Calculated properties

Task: estimate the LDA result for monoclinic CdZn₅Te₃Se₃ (Cm).
Answer: volume 25.3 Å³ per atom

Q: What does TPSS give for a neutral Te-on-Se antisite in Cd2SeTe (R3m) (28-atom cell, from the pure elements) (remark: doubtful: it includes the strain energy of another functional's geometry)?
A: The formation energy is 0.42 eV.

Task: estimate the MS2 result for a 2D sheet of ordered GeSe₀.₅S₀.₅.
Answer: electron affinity 3.35 eV

Task: estimate the PBE+D3 result for a sheet of Janus SnSSe (P3m1) (3 layers) (remark: doubtful).
Answer: ionization potential 6.29 eV

Task: estimate the HSE06@PBE result for monoclinic ordered Cd₀.₇₅Zn₀.₂₅Se (Cm).
Answer: calculated smallest direct gap 1.563 eV

Q: What does MACE-MPA-0 (machine-learned potential) give for TiSi2-type titanium digermanide?
A: The formation energy is -0.43 eV per atom.

Q: What does PBE give for a (110) surface slab of TaC (tantalum monocarbide) (approx. thickness 9 Å, Nb instead of the outermost Ta)?
A: The density of states within about 0.2 eV of the Fermi level is 0.358 states/eV per atom.

Q: What does PBE give for Ca on the Mg site in dolomite-type Mg₀.₅Cd₀.₅CO₃ (1 of 4 replaced)?
A: The substitution energy is -0.87 eV.

Task: estimate the PBE+rVV10L result for TiMo2WGe8 (Pm).
Answer: density of states within about 0.4 eV of the Fermi level 0.348 states/eV per atom

Task: estimate the PBE result for rhombohedral KRb₃SeS₄ (R3m).
Answer: density 2.696 g/cm³, mean distance to the nearest neighbour 2.813 Å, lattice constant a 9.543 Å, lattice constant c 11.78 Å, mean distance from Rb to its 7 nearest neighbours 3.445 Å and mean distance from K to its 7 nearest neighbours 3.405 Å

Task: estimate the PBE result for tetragonal Cu₂GeSe₄ (I4̄2m) (remark: doubtful: it includes the strain energy of another functional's geometry).
Answer: formation energy -0.07 eV per atom

Q: What does PBEsol give for Sr on the K site in KO₃Cl phase II (1 of 7 replaced)?
A: The substitution energy is 0.48 eV.